Calculated properties

We ran HISS on TiZrHf6N2 (Fm-3m, No. 225) and found that its K_0 is 157 GPa.